First-principles data

When Li3CuO3 (P42/mnm) is calculated with DFT-r2SCAN, the hole effective mass in the ab plane is 8.2 m₀ and the hole effective mass along c is 14 m₀.